First-principles data

m-hafnium(IV) oxide, Zr_Hf-V_O associate by HSE → (2+/+) CTL above the VBM 3.58 eV, (2+/+) CTL below the CBM 2.10 eV, (+/0) CTL above the VBM 4.02 eV, donor ionization energy (+/0) 1.67 eV, acceptor ionization energy (0/-) 5.15 eV, (0/-) CTL below the CBM 0.54 eV
c-diindium trioxide, Ga_In-F_i associate by HSE (remark: Ga_In–F_i(+2) can rearrange into a lower defect; Ga_In–F_i(+1) can rearrange into a lower defect; Ga_In–F_i(+1) is lower with its parts further apart; Ga_In–F_i can rearrange into a lower defect) → (2+/+) CTL above the VBM 0.23 eV, (2+/+) CTL below the CBM 2.38 eV
Hf3GeO8 (space group I-42m, tetragonal), Nb_Hf defect, site 4d at 0 0.5 0.25 by DD-RSH-CAM → (+/0) CTL above the VBM 4.25 eV, donor ionization energy (+/0) 3.26 eV, acceptor ionization energy (0/-) 4.93 eV, (0/-) CTL below the CBM 2.58 eV
germanous oxide (space group Pca2_1, orthorhombic), Ge_i defect by r2SCAN+rVV10 with HSE06 band edges → (2+/0) CTL above the VBM 0.66 eV, (2+/0) CTL below the CBM 2.05 eV, acceptor ionization energy (0/-) 1.79 eV, (0/-) CTL below the CBM 0.92 eV, (-/2-) CTL above the VBM 1.97 eV, (-/2-) CTL below the CBM 0.74 eV
Ge(SO3)2 (space group P21/c), O vacancy, site 4e at 0.28 0.17 0.97 by HSE → (-/2-) CTL above the VBM 4.21 eV, (-/2-) CTL below the CBM 0.85 eV
MgMoTeO6 (space group P21212), interstitial O by HSE → (2+/+) CTL above the VBM 0.91 eV, (2+/+) CTL below the CBM 3.28 eV, (+/0) CTL above the VBM 1.03 eV, donor ionization energy (+/0) 3.16 eV, (0/2-) CTL above the VBM 2.52 eV, (0/2-) CTL below the CBM 1.67 eV
Hf3TiO8 (space group I-42m), Al on Ti's site by r2SCAN with HSE06 band edges (remark: further charges may be stable) → (3+/+) CTL above the VBM 0.89 eV, (3+/+) CTL below the CBM 4.27 eV, (+/-) CTL above the VBM 0.92 eV, (+/-) CTL below the CBM 4.24 eV
Nb3Bi5O15 (space group Pnc2, orthorhombic), V_O defect, site 4c at 0.48 0.25 0.36 by DD-RSH-CAM (remark: further charges may be stable; The perfect crystal gains by a distortion that a defect or a carrier set off in another calculation, so it is probably unstable at 0 K, and these numbers are for the undistorted form) → (2+/+) CTL above the VBM 3.16 eV, (2+/+) CTL below the CBM 0.01 eV, (+/0) CTL above the VBM 3.17 eV, donor ionization energy (+/0) 0.00 eV
CdInPSe (space group R3m), O on P's site by HSE → (+/0) CTL above the VBM 1.34 eV, donor ionization energy (+/0) 0.02 eV
AlLa3O6 (space group Cmc2_1, orthorhombic), H_i defect by r2SCAN with HSE06 band edges → (+/-) CTL above the VBM 3.60 eV, (+/-) CTL below the CBM 2.20 eV
Mg2Ge3O8 (space group C2/m), interstitial Ge by r2SCAN with HSE06 band edges → (4+/2+) CTL above the VBM 2.83 eV, (4+/2+) CTL below the CBM 2.48 eV, (2+/+) CTL above the VBM 4.34 eV, (2+/+) CTL below the CBM 0.98 eV, (-/2-) CTL above the VBM 4.56 eV, (-/2-) CTL below the CBM 0.75 eV
wurtzite AlN (space group P63mc), Zr on Al's site next to a vacancy of Al by PBE0 → (2+/+) CTL above the VBM 0.47 eV, (+/0) CTL above the VBM 1.39 eV, acceptor ionization energy (0/-) 2.38 eV, (-/2-) CTL above the VBM 2.80 eV
benchrotrene (space group P2_1/m, monoclinic), V_Cr defect by HSE → acceptor ionization energy (0/-) 1.33 eV, (0/-) CTL below the CBM 2.85 eV, (-/2-) CTL above the VBM 3.61 eV, (-/2-) CTL below the CBM 0.56 eV
Sr2BaO3 (space group P-3m1, trigonal), La_Sr defect by r2SCAN with HSE06 band edges (remark: further charges may be stable) → (+/0) CTL above the VBM 4.14 eV, donor ionization energy (+/0) 0.01 eV
Dy2OS2 (space group P21/c), S vacancy, site 4e at 0.42 0.22 0.47 by DD-RSH-CAM (remark: further charges may be stable; 4f levels left out) → (2+/+) CTL above the VBM 2.43 eV, (2+/+) CTL below the CBM 1.53 eV, (+/0) CTL above the VBM 3.00 eV, donor ionization energy (+/0) 0.95 eV
zircon-type scandium orthoarsenate, Sc_i defect by r2SCAN with HSE06 band edges → (3+/+) CTL above the VBM 3.10 eV, (3+/+) CTL below the CBM 2.90 eV, (+/-) CTL above the VBM 4.29 eV, (+/-) CTL below the CBM 1.71 eV
HfLiRbS3 (space group Cmcm, orthorhombic), Co_Hf defect by r2SCAN with HSE06 band edges → (2+/+) CTL above the VBM 0.38 eV, (2+/+) CTL below the CBM 2.13 eV, (+/0) CTL above the VBM 0.60 eV, donor ionization energy (+/0) 1.92 eV, acceptor ionization energy (0/-) 0.72 eV, (0/-) CTL below the CBM 1.80 eV
CoBiSe (space group P2_13, cubic), Sb_Se defect by r2SCAN with HSE06 band edges → acceptor ionization energy (0/-) 0.01 eV, (0/-) CTL below the CBM 0.82 eV
Y4GeTe4 (space group C2/m, monoclinic), V_Y defect, site 4i at 0.41 0 0.09 by HSE (remark: further charges may be stable) → (+/0) CTL above the VBM 0.17 eV, donor ionization energy (+/0) 0.00 eV
MgCu2SiTe3S (space group Cm, monoclinic), V_S defect by r2SCAN+rVV10 with HSE06 band edges → acceptor ionization energy (0/-) 1.28 eV, (0/-) CTL below the CBM 0.44 eV, (-/2-) CTL above the VBM 1.57 eV, (-/2-) CTL below the CBM 0.15 eV
disilicon dinitride oxide (space group Cmc2_1, orthorhombic), C_N-V_N associate by HSE (remark: C_N–v_N(0) can rearrange into a lower defect; C_N–v_N can rearrange into a lower defect) → acceptor ionization energy (0/-) 3.89 eV, (0/-) CTL below the CBM 2.71 eV
C6H3Cl2OTl (space group P2_1/c, monoclinic), F_O defect by r2SCAN+rVV10 with HSE06 band edges → (+/-) CTL above the VBM 1.80 eV, (+/-) CTL below the CBM 1.98 eV
hexagonal cadmium(II) telluride, N_Te defect by r2SCAN+rVV10 with HSE06 band edges → acceptor ionization energy (0/-) 0.07 eV, (0/-) CTL below the CBM 1.54 eV [measured: CdTe (F-43m): defect level above the valence band = 56 meV (for N, acceptor, photoluminescence), defect level above the valence band = 57 meV (for N, acceptor, Te site, hole concentration 2.75e17 cm-3, C-V and photoluminescence)]
hafnium zirconate (space group Pc, monoclinic), V_Hf-V_O associate, an ordered alloy by r²SCAN → (2-/3-) CTL above the VBM 4.14 eV